Calculated properties

[HSE06] SiTaTi [P31m, No. 157], As_Si center (6-fold site), sublattice concentration 1/9 (remark: doubtful: the average over energy may be far from the value at the Fermi level itself, and can even change the other way): DOS near EF (about ±0.4 eV) = 0.617 states/eV per atom
[HSE06] Cu2O3 [Cmmm]: DOS near EF (about ±0.4 eV) = 0.126 states/eV per atom, spin polarisation in the vicinity of the Fermi level = 1.55 %, maximum spin magnetic moment on a single atom = 1.018 Bohr magnetons
[PBEsol] W3RuIr2 [P4/mmm], (110) surface, 7.8 Å film: surface energy = 3.74 J/m²
[HSE06] Bi2ClS4Sc [C2/m, No. 12], (010) surface plane, 3.9 Å thick film: CBM depth below vacuum = 3.99 eV